Computed values

## GeSe2 (amorphous), one CH4 molecule, most favorable site in one cell, center to nearest glass atom 3.45 Å before insertion, shortest contact after insertion 2.98 Å for H–Se
PBE0-D3(BJ) on r2SCAN+rVV10 geometries results
remark: not checked against measurements; a learned potential made the glass
insertion energy (from the gas phase, negative when bound): -0.33 eV

## Ti3SiC2 (space group P63/mmc), interstitial Sn
PBEsol on r2SCAN geometries results
remark: not checked against measurements; it pushes an atom of Si off its site
dissolution energy of Sn, referenced to bulk Sn: 1.48 eV

## AlMo3 (space group Pm-3n, cubic), zirconium substituting for aluminum
r2SCAN results
remark: not checked against measurements
Zr impurity formation energy, referenced to bulk Zr and bulk Al: 2.13 eV

## interstitially incorporated Ga in amorphous Al3O3N, in the 0 charge state, mean over the most stable site of each cell
PBEsol on r2SCAN geometries results
remark: not checked against measurements; a learned potential made the glass; charge or spin leaves the guest in some cells
heat of solution relative to bulk Ga: 2.41 eV
solution energy relative to a free Ga atom: -0.65 eV

## AlOs (space group Pm-3m, cubic), antimony substituting for aluminum, chemical potentials bounded by the elemental phases or spontaneous vacancy formation, competing compounds not considered
optB86b-vdW on r2SCAN geometries results
remark: not checked against measurements
heat of solution of bulk antimony at the Os-rich limit: 1.17 eV
heat of solution of bulk antimony at the Al-rich limit: 1.90 eV

## W (space group Pm-3n), interstitial Si
r2SCAN results
remark: not checked against measurements
dissolution energy of Si, referenced to bulk Si: 5.31 eV

## Mo3Si (space group Pm-3n, cubic), interstitial antimony atom
r2SCAN results
remark: not checked against measurements; it pushes an atom of Si off its site
dissolution energy of Sb, referenced to bulk Sb: 7.83 eV

## ZrSi2 (space group Cmcm, orthorhombic), interstitial tin atom
optB86b-vdW on r2SCAN geometries results
remark: not checked against measurements; it pushes an atom of Si off its site
dissolution energy of Sn, referenced to bulk Sn: 3.92 eV

## RhSi (space group Pnma), Li on Si's site
PBEsol on r2SCAN geometries results
remark: not checked against measurements
Li impurity formation energy, referenced to bulk Li and bulk Si: 1.78 eV

## TiSi2 (space group Cmcm, orthorhombic), vanadium substituting for titanium
RPBE on r2SCAN geometries results
remark: not checked against measurements
V impurity formation energy, referenced to bulk V and bulk Ti: 0.85 eV

## RuTi (space group Pm-3m), Mg on Ti's site, rich limits set by the pure elements or spontaneous vacancies, ignoring other compounds
optB86b-vdW on r2SCAN geometries results
remark: not checked against measurements; may not be converged with the cell's size
heat of solution of bulk magnesium at the Ru-rich limit: -0.64 eV
heat of solution of bulk magnesium at the Ti-rich limit: 0.89 eV

## AlV2C (space group P63/mmc, hexagonal), chromium substituting for aluminum
PBEsol on r2SCAN geometries results
remark: not checked against measurements
Cr impurity formation energy, referenced to bulk Cr and bulk Al: 1.62 eV

## As2Se3 (amorphous), one CO2 molecule, most favorable site in one cell, center to nearest glass atom 3.07 Å before insertion, shortest contact after insertion 3.29 Å for O–Se
PBE0-D3(BJ) on r2SCAN+rVV10 geometries results
remark: not checked against measurements; a learned potential made the glass
insertion energy (from the gas phase, negative when bound): -0.39 eV

## AlRh (space group Pm-3m, cubic), P bound to the Al vacancy, P coordinated by 8 Rh and 6 Al, vacancy formation energy included, P from PH3 releasing H2, removed Al referenced to elemental Al
RPBE on rescaled r2SCAN geometries results
remark: not checked against measurements
energy of solution ΔE_sol (ZPE not included): 2.67 eV
solution energy E_sol with r²SCAN ZPE: 2.48 eV

## TiSi (space group Pnma), Ag on Si's site, rich limits set by the pure elements or spontaneous vacancies, ignoring other compounds
PBEsol on r2SCAN geometries results
remark: not checked against measurements
heat of solution of bulk silver at the Ti-rich limit: 0.83 eV
heat of solution of bulk silver at the Si-rich limit: 2.54 eV

## Ni2Al3 (space group P-3m1), In on Al's site, the lowest of the inequivalent sites, rich limits set by the pure elements or spontaneous vacancies, ignoring other compounds
r2SCAN results
remark: not checked against measurements
heat of solution of bulk indium at the Ni-rich limit: -0.08 eV
heat of solution of bulk indium at the Al-rich limit: 0.99 eV

## Al3Ti (space group I4/mmm, tetragonal), bismuth substituting for titanium
PBEsol on r2SCAN geometries results
remark: not checked against measurements
Bi impurity formation energy, referenced to bulk Bi and bulk Ti: 3.83 eV

## ZrC (space group Fm-3m, cubic), cadmium substituting for carbon, chemical potentials bounded by the elemental phases or spontaneous vacancy formation, competing compounds not considered
optB86b-vdW on r2SCAN geometries results
remark: not checked against measurements
heat of solution of bulk cadmium at the Zr-rich limit: 3.82 eV
heat of solution of bulk cadmium at the C-rich limit: 5.01 eV

## amorphous ZrSiO4, one Kr atom, at one cell's lowest site, centred 2.41 Å from the nearest atom of the undisturbed glass, closest contact Kr to O 2.69 Å
r2SCAN on r2SCAN+rVV10 geometries results
remark: not checked against measurements; a learned potential made the glass
insertion energy (from the gas phase, negative when bound): 1.20 eV

## amorphous Na2Si2O5, one He atom, at one cell's lowest site, centred 2.67 Å from the nearest atom of the undisturbed glass, closest contact He to Na 2.67 Å
r2SCAN+rVV10 results
remark: not checked against measurements; a learned potential made the glass
insertion energy (from the gas phase, negative when bound): -0.02 eV
solution-energy zero-point correction ΔE_ZPE: 0.02 eV

## IrSi (space group Pnma), S trapped at a vacancy of Ir, S next to 4 Si and 1 Ir, including the vacancy's formation, S taken from S2 gas, removed Ir referred to the pure element
r2SCAN results
remark: not checked against measurements
energy of solution ΔE_sol (ZPE not included): 1.85 eV
E_sol (with ZPE): 1.89 eV

## an extra Ni atom in amorphous La2O3, charge +2, Fermi level at mid-gap, mean over cells' lowest sites
r2SCAN results
remark: not checked against measurements; a learned potential made the glass; the glass settled further in some cells
heat of solution relative to bulk Ni: 0.68 eV
solution energy relative to a free Ni atom: -3.92 eV

## HfB2 (space group P6/mmm), Ir on Hf's site
RPBE on r2SCAN geometries results
remark: not checked against measurements; may not be converged with the cell's size
Ir impurity formation energy, referenced to bulk Ir and bulk Hf: 5.19 eV

## Ti2N (space group P42/mnm, tetragonal), bismuth substituting for nitrogen, chemical potentials bounded by the elemental phases or spontaneous vacancy formation, competing compounds not considered
r2SCAN results
remark: not checked against measurements
heat of solution of bulk bismuth at the Ti-rich limit: 6.64 eV
heat of solution of bulk bismuth at the N-rich limit: 11.05 eV

## TaSi2 (space group P6222), Zr on Si's site, rich limits set by the pure elements or spontaneous vacancies, ignoring other compounds
RPBE on r2SCAN geometries results
remark: not checked against measurements
heat of solution of bulk zirconium at the Ta-rich limit: 1.24 eV
heat of solution of bulk zirconium at the Si-rich limit: 1.91 eV

## Mo (space group Im-3m, cubic), substitutional yttrium dopant
PBEsol on r2SCAN geometries results
remark: not checked against measurements
dissolution energy of Y, referenced to bulk Y: 1.39 eV

## interstitially incorporated W in amorphous Si2N2O, q = +1, E_F = E_g/2 above the VBM, average of the lowest-energy sites of all cells
DD-PBE0 on r2SCAN geometries results
remark: not checked against measurements; a learned potential made the glass; the guest binds to a flaw of the glass in some cells
solution energy relative to a free W atom: -3.88 eV

## additional lanthanum atom in an amorphous Si-rich SiN:H matrix with 13 atomic percent hydrogen, q = +1, E_F = E_g/2 above the VBM, average of the lowest-energy sites of all cells
r2SCAN+rVV10 on r2SCAN geometries results
remark: not checked against measurements; the glass is a bond-switching model
heat of solution relative to bulk La: -1.70 eV
solution energy relative to a free La atom: -5.92 eV

## NbN (space group P-6m2, hexagonal), germanium substituting for niobium, chemical potentials bounded by the elemental phases or spontaneous vacancy formation, competing compounds not considered
RPBE on r2SCAN geometries results
remark: not checked against measurements
heat of solution of bulk germanium at the Nb-rich limit: 4.30 eV
heat of solution of bulk germanium at the N-rich limit: 2.39 eV

## W2C (space group P-31m), Zn on C's site, the lowest of the inequivalent sites
RPBE on r2SCAN geometries results
remark: not checked against measurements
solution energy of Zn relative to bulk Zn and diamond: 4.43 eV

## WN (space group Pm-3m), Pt on W's site, rich limits set by the pure elements or spontaneous vacancies, ignoring other compounds
optB86b-vdW on r2SCAN geometries results
remark: not checked against measurements
heat of solution of bulk platinum at the W-rich limit: 3.19 eV
heat of solution of bulk platinum at the N-rich limit: 2.11 eV

## Y2Si2O7 (amorphous), one Ar atom, most favorable site in one cell, center to nearest glass atom 2.44 Å before insertion, shortest contact after insertion 2.68 Å for Ar–O
r2SCAN+rVV10 results
remark: not checked against measurements; a learned potential made the glass
insertion energy (from the gas phase, negative when bound): 0.57 eV
solution-energy zero-point correction ΔE_ZPE: 0.03 eV